* Nb_5 on clean GaAs(110), lowest-energy 3D or upright configuration: r2SCAN+rVV10 (remark: an atom lies within the surface) shortest Nb-Nb distance within the cluster 2.64 Å, shortest distance to a surface As atom 2.48 Å, net Bader charge on the cluster 3.28 e, net Hirshfeld spin moment on the cluster 0.4 μB, adhesion energy against the free cluster frozen in this shape (positive if bound) 12.52 eV